Calculated properties

Q: What does r²SCAN give for SrPbSi in No. 62?
A: The volume is 28.8 Å³ per atom.

Q: What does r²SCAN give for the (11-20) surface of PtCu4Ga in P-3m1 (8.3 Å film)?
A: The surface energy is 1.35 J/m².

Task: estimate the PBEsol result for a neutral interstitial O atom (O$_{i}$) in PtPd$_{5}$Ag$_{4}$ in No. 123 (cell size N$_{atoms}$ = 40).
Answer: density of states within about 0.4 eV of the Fermi level 0.847 states/eV per atom

Task: estimate the r²SCAN result for a neutral Au vacancy defect (Vac$_{Au}$) (5-fold site) in Sr$_{2}$Au$_{3}$AgGa$_{4}$ in No. 115 (cell size N$_{atoms}$ = 30).
Answer: density of states within about 0.4 eV of the Fermi level 0.434 states/eV per atom

Q: What does PBEsol give for a neutral Y vacancy defect (Vac$_{Y}$) (site 2 of 3) in Y$_{4}$S$_{3}$O$_{4}$ in No. 38 (cell size N$_{atoms}$ = 33)?
A: The net spin moment of the cell is 1 μB and the largest spin moment on one atom is 0.149 μB.

Task: estimate the PET-OMat-S (machine-learned potential) result for Zn$_{2}$Si$_{33}$C$_{35}$ in No. 1 (dopant pair: middle).
Answer: interaction energy of the pair (negative for attraction) 0.197 eV

Q: What does LDA give for a (0001)-oriented surface of MgNi$_{3}$ in No. 194 (film thickness 6.2 Å)?
A: The surface energy is 1.96 J/m².

Q: What does PBEsol give for a (100)-oriented surface of ScNb$_{2}$Si$_{2}$ in No. 127 (film thickness 10.3 Å)?
A: The density of states within about 0.2 eV of the Fermi level is 0.852 states/eV per atom.

Task: estimate the optB88-vdW result for a (0001)-oriented surface of TaRh$_{3}$ in No. 194 (film thickness 8.8 Å).
Answer: density of states within about 0.2 eV of the Fermi level 1.187 states/eV per atom

Q: What does MACE-MPA-0 (machine-learned potential) give for a Bi-on-Se substitution (Bi$_{Se}$) (site 2 of 5) in Pt$_{5}$SSe$_{5}$Te$_{4}$ in No. 156 (1 in every 15 substituted) (remark: doubtful: it includes the strain energy of another functional's geometry)?
A: The substitution energy is 0.10 eV.

Task: estimate the r²SCAN result for a (100)-oriented surface of AgCuSb in No. 139 (film thickness 6.3 Å).
Answer: work function 4.35 eV

Task: estimate the PBEsol result for a neutral Cu vacancy defect (Vac$_{Cu}$) (next to 10 Cu and 2 Mo) in MoCu$_{5}$ in No. 167 (in the copper-rich limit, using a cell of 36 atoms).
Answer: formation energy 1.15 eV

Task: estimate the r²SCAN result for Li substituting for Si in Zr2Si in I4/mcm (1 in 8).
Answer: lattice constant a 6.620 Å, lattice constant c 5.347 Å, mean distance from the doped site to its 10 nearest neighbours 2.835 Å and change in volume per atom 0.660 %

Q: What does HSE06 give for a Cu-on-Mg substitution (Cu$_{Mg}$) in barium magnesium fluoride in No. 36 (1 in every 4 substituted)?
A: The substitution energy is 5.47 eV.

Task: estimate the PBEsol result for a (100)-oriented surface of Cs$_{2}$TiBr$_{5}$I in No. 107 (film thickness 11.5 Å).
Answer: surface energy 0.09 J/m²

Task: estimate the r2SCAN+rVV10 result for an As-on-Cu substitution (As$_{Cu}$) in wurtzite-stannite Cu$_{2}$HgSiS$_{4}$ (1 in every 8 substituted).
Answer: calculated widest gap near the Fermi level 0.810 eV and calculated gap between filled and empty levels 0.810 eV

Task: estimate the WC result for a neutral Cu interstitial in TlAsTe2 in R3m (28-atom cell, from the pure elements) (remark: doubtful: it includes the strain energy of another functional's geometry).
Answer: formation energy 0.39 eV

Task: estimate the mTASK result for a (110)-oriented surface of Tl$_{5}$BiTe$_{4}$ in No. 12 (film thickness 8.8 Å).
Answer: calculated smallest direct gap 2.043 eV

Task: estimate the HSE06 result for Au3TaSe3S in R3m.
Answer: density 7.723 g/cm³, mean distance to the nearest neighbour 2.448 Å, lattice constant a 8.499 Å, lattice constant c 10.73 Å, mean distance from Se to its 4 nearest neighbours 2.572 Å and mean distance from S to its 4 nearest neighbours 2.453 Å

Q: What does r2SCAN+rVV10 give for Mg2CdN2 in I4/mmm?
A: The formation energy is -0.45 eV per atom.

Q: What does HSE06 give for a (11-20)-oriented surface of InAl$_{3}$N$_{4}$ in No. 160 (film thickness 4.8 Å)?
A: The ionization energy is 5.66 eV.

Q: What does r2SCAN+D3(BJ) give for S substituting for Se (site 1 of 2) in 3R-NbSe2 in R3m (1 in 32) (remark: doubtful: the cells may differ in a second way, such as a distortion that only some of them made, so their differences needn't come from the stated change)?
A: The substitution energy is -0.58 eV.

Task: estimate the MS0 result for CaIr$_{2}$In$_{7}$ in No. 139 (remark: doubtful: it includes the strain energy of another functional's geometry).
Answer: formation energy -0.28 eV per atom

Q: What does DD-RSH-CAM give for a neutral As vacancy defect (Vac$_{As}$) (site 7 of 7) in Ga$_{3}$Al$_{5}$PAs$_{7}$ in No. 6 (cell size N$_{atoms}$ = 32)?
A: The calculated widest gap near the Fermi level is 0.646 eV and the calculated gap between filled and empty levels is 0.000 eV.